CCSD(T) at the basis limit gives molecular F3Si-OSiF3 a Si–O bond dissociation energy of 6.637 eV, an E(products) − E(reactants) for reaction with one F atom of -0.545 eV and an energy change on reaction with one CF radical of -0.990 eV.

CCSD(T) at the basis limit gives molecular H3Si-OH a Si–O bond dissociation energy of 5.320 eV, an E(products) − E(reactants) for reaction with one F atom of -1.211 eV and an energy change on reaction with one CF radical of -2.237 eV.

ωB97M-V (Psi4, def2-TZVPD, basis: jun-cc-pV(Q+d)Z) gives (HO)3Si-OH a Si–O bond dissociation energy of 5.934 eV.